Simulation summary

With DD-r²SCAN, we obtain for a H interstitial defect next to Ge replacing Al in AlN (in its lowest form at each charge) (remark: the pair may not be bound; not checked against measurements) an Ω_rel for q = +2 with EF at the valence-band maximum of 6.2 Å³, an Ω_rel for q = +2 with EF at the conduction-band minimum of 20.2 Å³, a ∂E^f/∂ε_biax, (001) plane, tensile ε > 0, q = +2, EF = VBM of 105 meV/% and a strain derivative of the defect formation energy under uniaxial tension along [100], charge state +2, Fermi level at the VBM of 37 meV/%. Calculations on an O atom (bonded to 2 Ga and 1 Zn; 2.42 Å from the defect) at an O vacancy holding one H (charge -1; as H on metal; the missing O was bonded to 2 Ga and 1 Zn; nearest metals Ga at 1.3 Å, Ga at 2.0 Å, Zn at 2.1 Å, Ga at 3.1 Å and Ga at 3.3 Å) in amorphous Ga-Zn oxide (Ga:Zn = 2:1) with LAK on r²SCAN geometries (remark: such values missed their lab check; a learned potential made the glass; metals trap two of the electrons, and in HSE06 such forms are almost never as stable as charge +1) yield an electric quadrupole coupling constant C_Q of the O-17 nucleus of 4.05 MHz. Calculations on HBr adsorbed on Si-terminated Mo3Si(110) with rev-vdW-DF2 (remark: this method missed its lab check on binding energies; some starts fell apart, so it may be short-lived) yield a G_ads (harmonic), 10 Pa, 200 °C of 0.68 eV, a G_ads (harmonic), 10 Pa, 300 °C of 0.89 eV and a G_ads (harmonic), 10 Pa, 400 °C of 1.10 eV. Calculations on Ir(211) with adsorbed cyclo-C(CF₃)CHC(CF₃)OSiHO with rev-vdW-DF2 yield a Bader net charge Q_ads of 0.10 e, a work function change upon adsorption at one adsorbate per 1.82 nm² of 0.21 eV and a maximum harmonic vibrational wavenumber of the adsorbate of 3089 1/cm. Calculations on an O atom (bonded to 1 In, 1 Ga and 1 Zn; 3.34 Å from the defect) at interstitial H (charge -1; as H on metal; nearest metals In at 1.8 Å, In at 2.1 Å, Zn at 2.9 Å, In at 3.4 Å and In at 3.5 Å) in low-density amorphous InGaZnO₄ (5.53 g/cm³) with r2SCAN (remark: not checked against measurements; a learned potential made the glass; usually not the lowest form at this charge; without the cell's charged background, about 0.2 eV higher per unit of positive charge; with the core hole its sign may differ) yield an O 1s binding energy shift without final-state effects, relative to the O average in the defect-free film of -0.29 eV and a defect-induced initial-state shift in the O 1s binding energy of the same atom of -0.20 eV. With PBE0-D3(BJ), we obtain for gaseous NbEtCl4 a dipole moment μ of 1.88 D, an ε_HOMO of -8.26 eV, a calculated HOMO–LUMO gap of 4.58 eV, a zero-point vibrational energy of 184.5 kJ mol⁻¹, an entropy at 298 K and standard pressure of 442 J/(mol K) and a harmonic vibrational frequency of the most intense IR band of 395 1/cm. Calculations on monoclinic Pd₅As (C2/m, No. 12) (r2SCAN structure, axes a < b < c) with r²SCAN+SOC + Boltzmann transport with a constant mean free path (remark: the same calculation in r2SCAN missed its lab check) yield a low-field ordinary Hall constant at 295 K, averaged over field directions (positive if hole-like) of -0.640 ×10⁻¹⁰ m³/C. Calculations on an O atom (neighbours Ga at 1.87 Å (which has 4 O), Ga at 1.91 Å (4 O), Ga at 1.93 Å (5 O); 2.3 Å from the defect) at an O vacancy (charge +2; the missing O was bonded to 3 Ga; nearest metals Ga at 2.0 Å, Ga at 2.1 Å, Ga at 2.7 Å, Ga at 3.0 Å and Ga at 3.0 Å) in amorphous Ga2O3 with LAK ΔSCF on r²SCAN geometries (remark: not checked against measurements; a learned potential made the glass; without the cell's charged background, about 0.2 eV higher per unit of positive charge) yield a ΔBE(O 1s) relative to the O mean in the defect-free film of 0.72 eV. Calculations on Si on O's site in HfO2 (Pca21) (on the 4a site with 3 Hf + 1 O neighbours at a mean 2.21 Å, with the pure elements as reservoirs) with rev-vdW-DF2 with HSE06 band edges (remark: an unsure finite-size correction; not checked against measurements) yield a formation energy with the Fermi level at midgap of 8.42 eV and a favoured charge state with the Fermi energy at the middle of the band gap of 6 e. Calculations on an O atom (bonded to 1 In, 1 Ga and 1 Zn at 1.81 to 2.04 Å) in non-crystalline In–Ga–Zn oxide with [In]:[Ga]:[Zn] = 2:2:1 (defect-free, quenched sample 5) with r2SCAN (remark: such values missed their lab check; a learned potential made the glass) yield an electric quadrupole coupling constant C_Q of the O-17 nucleus of 6.31 MHz and a quadrupolar asymmetry parameter ηQ of 0.37. With r²SCAN+rVV10, we obtain for a 2-atom W cluster on bare CoSi2(111), ending in a Si-Co-Si trilayer (lowest flat-lying form) (remark: the flat form isn't level) a closest W···W contact within the cluster of 2.41 angstrom, a min. distance to a surface cobalt atom of 2.28 angstrom, a net Bader charge of the cluster of 0.44 e, a net Hirshfeld spin moment of the cluster of 0.0 μ_B and a metal–support adhesion energy of the whole cluster, with the free cluster held in its adsorbed shape (positive if bound) of 9.94 eV. With HSE06-D3(BJ)//r²SCAN+rVV10 with a ωB97M-V cluster correction, we obtain for the etch step (*Si)SiH2F + HF(g) + H2O(g) → *SiH + H2O(g) + SiH2F2(g) (HF breaking the last Si-Si back bond, with H2O as the proton's relay) on Si(111):H (1 H per top Si) (1.15 nm² cell) (remark: not checked against measurements) a total adsorption energy of the two co-adsorbed reactants (negative for exothermic adsorption) of -0.73 eV, a ΔE (separated reactants → separated products) of -1.28 eV, an energy of reaction from infinitely separated reactants to surface-bound products prior to desorption of -1.72 eV and an energy cost of releasing both volatile products from the surface into the gas phase of 0.44 eV. With PW6B95-D3(BJ)//ωB97X-D3(BJ), we obtain for the pre-reactive complex in the gas-phase insertion reaction of NbBr₅ with SiH₂ to give Nb(SiH₂Br)Br₄ (singlet) (remark: not checked against measurements) an enthalpy at 298 K with respect to the infinitely separated reactants of -135.6 kJ mol⁻¹. With RPBE//r²SCAN+rVV10, we obtain for the reaction Ge2H6(g) → GeH3* + GeH3* (dissociative adsorption; GeH3 goes to the Ge atom and GeH3 to the Si atom) at the two atoms of one dimer (bare Si and bare Ge) on otherwise H-terminated Si₀.₇₅Ge₀.₂₅(001)-(2×1), coherently strained to Si (−1.0% strain) (2.36 nm² cell) (remark: r2SCAN+rVV10 missed its lab check on barriers; one random arrangement of the alloy; other bonds change too; the product isn't quite the equation's) a backward reaction barrier of 1.05 eV. Calculations on the reaction MoH2(Cp)* → MoH(Cp)* + H* on Mo(110) with harmonic transition-state theory on RPBE//rev-vdW-DF2 yield a decadic logarithm of the forward rate coefficient in s⁻¹ at 200 °C of 8.8, a decadic logarithm of the forward rate coefficient in s⁻¹ at 300 °C of 9.5, a decadic logarithm of the forward rate coefficient in s⁻¹ at 400 °C of 10.0 and a log10 of the site-normalized backward rate constant in s⁻¹ at unit coverages, 300 °C of 13.1. With RPBE//rev-vdW-DF2, we obtain for the Ru adatom on P/Ru(0001) at a precoverage of 5.9 P per nm² (1.02 nm² cell) (remark: the same calculation in rev-vdW-DF2 missed its lab check on clean surfaces; the surface itself rearranges) a formation energy relative to Ru(s) of 0.24 eV and a change in adsorption energy relative to the clean surface (positive = weaker binding) of -1.00 eV. With LAK on r²SCAN geometries, we obtain for β-Ga2O3 (C2/m) with Mo on 1.67% of the Ga sites (6.3×10²⁰ cm⁻³) (periodic array of neutral dopants, site beside 6 O, at the undoped r2SCAN lattice, no spin-orbit coupling) (remark: not checked against measurements) a calculated mean energy of the second-lowest majority-spin impurity band in the gap (above the valence band edge) of 2.55 eV, a calculated bottom of the second-lowest majority-spin impurity band in the gap (above the valence band edge) of 2.52 eV, a calculated top of the second-lowest majority-spin impurity band in the gap (above the valence band edge) of 2.59 eV, a filling of the second-lowest majority-spin impurity band in the gap of 100 %, a share on Mo of the second-lowest majority-spin impurity band in the gap of 79 % and a weight of the second-lowest majority-spin in-gap impurity band on the atoms neighboring Mo of 15 %. With r²SCAN+rVV10, we obtain for Cu_6/β-Mo₂N(001) (bare surface) (lowest form found, unreacted with the surface) (remark: this method missed its lab check; the slab's magnetism may be an artefact; a cluster changed between flat and heaped in this method; the heaped form may be barely stable, or a saddle; the flat form isn't level) an island binding energy per atom with respect to well-separated adatoms (> 0 if bound) of 0.18 eV, a detachment energy of one atom to an isolated adatom of 0.12 eV, an energy per metal atom referenced to the bulk phase of the metal of 0.42 eV, a per-atom atomization energy of the supported cluster, to free atoms and the bare surface of 3.72 eV, a splitting energy into 4-atom + 2-atom adsorbed clusters of 0.98 eV and a splitting energy into 3-atom + 3-atom adsorbed clusters of 0.73 eV. With rev-vdW-DF2, we obtain for CH₃CHCH₂_ad → CH₃CCH₂_ad + H_ad on Al-terminated γ-TiAl (110) (remark: this method missed its lab check) an activation barrier relative to the adsorbed reactant of 0.45 eV and an ETS − E(gas-phase reactant) of 0.05 eV. Calculations on the etch step (*Ge)(*GeCl)(*Si)SiCl + HCl(g) → (*Ge)(*GeCl)SiCl2 + *SiH (HCl breaking the Si-Si back bond) on (100)-(2×1) Si₀.₅Ge₀.₅ with one Cl on each dimer atom (1.22 nm² cell) with ωB97M-V//r²SCAN+rVV10 (remark: r2SCAN+rVV10 missed its lab check on barriers; one random arrangement of the alloy) yield an intrinsic activation energy (relative to the adsorbed reactant) of 1.80 eV, a transition-state energy relative to the separated reactants of 1.64 eV, a backward reaction barrier of 1.84 eV and an overall barrier (largest rise from any state to a later one) of 1.80 eV. With r2SCAN, we obtain for tetragonal (P42/nmc) Hf0.5Zr0.5O2 with Gd on 6.25% of the cation sites and compensating vacancies on 1.56% of the O sites (clamped to the polar phase's (001) plane at +1% biaxial strain, in its own lowest orientation, one quasi-random Hf15Zr15Gd2O63 cell) (remark: not checked against measurements; the tetragonal cell is distorted, and is tetragonal only on average) an average high-frequency dielectric constant ε∞ of 4.76. Calculations on the third transition state in the aqueous cleavage of the Ta-O bond of TaO(OH)2-OTaO(OH)2 (a cluster model of Ta2O5) by HF2⁻ with NH4⁺ (3 further explicit waters, etchant at 1 mol/L, its parts already together, a path on which the metal first binds the new group; at this point: 3 H transfers) with B3LYP-D4/C-PCM yield a tantalum–oxygen separation along the bond to the leaving group of 2.005 angstrom and a magnitude of the unstable-mode frequency of 478 1/cm. With r²SCAN+rVV10, we obtain for a lone Pt adatom on a single pseudomorphic Pt layer supported on W(110) (remark: the added element's arrangement is assumed) a d_min(adatom–Pt) at the saddle point of the lowest-energy hopping path of 2.53 angstrom, a perpendicular height at the transition state for the most favourable hop, referenced to the clean surface's highest atom of 2.10 angstrom, a net atomic charge from Bader analysis at the saddle of the easiest hop of -0.27 e and an adatom local spin magnetic moment, magnitude, by Hirshfeld analysis at the saddle of the minimum-barrier hop of 0.00 μ_B. With PBE0-D3(BJ)//ωB97X-D3(BJ), we obtain for the gas-phase dissociative ionization e⁻ + SiH3Ph → SiH2Ph + H⁺ + 2 e⁻ (remark: not checked against measurements) a thermodynamic threshold (T = 0 K) of 17.25 eV.